Calculated properties

| formula | case | method | remark | result |
|---|---|---|---|---|
| hydrogenated amorphous silicon carbonitride (a-SiCN:H, 39 at.% H, Si$_{36}$N$_{22}$C$_{28}$H$_{54}$ cell) | reaction Si-N + H2 → Si-H + H-N of one molecule with one Si-N bond, at one 1.73 Å bond picked as typical, with the attacked Si bonded to 2 N and 2 C, and the leaving N to 1 H and 2 Si at angles of 121° and 123° to the bond, before the molecule comes | r2SCAN+rVV10 | the glass is a bond-switching model | atoms-in-molecules (AIM) charge on the Si undergoing attack 2.97 e; q$_{Bader}$(leaving N) -1.98 e |
| porous organosilicate glass (SiCOH) with two methyl groups to three Si (modelled as Si27C18O45H54) | reaction Si-CH3 + HCl → Si-Cl + CH4 of one molecule with one Si-CH3 bond, at one 1.84 Å bond picked for a low transition state, with the attacked Si bonded to O at 1.62, O at 1.62, O at 1.63 and C at 1.84 Å, and the leaving C to 3 H and 1 Si at angles of 111°, 111° and 112° to the bond, before the molecule comes | r2SCAN+rVV10 | the glass is a bond-switching model | atoms-in-molecules (AIM) charge on the Si undergoing attack 3.16 e; q$_{Bader}$(leaving C) -0.80 e |